| Compound | Space group | Theory | Ta quadrupolar coupling magnitude [MHz] | Position of the highest-frequency peak in the tantalum NQR spectrum [MHz] |
|---|---|---|---|---|
| Mg2Ta2Ir3 | R-3m, no. 166 | r2SCAN | 2034 | 436 |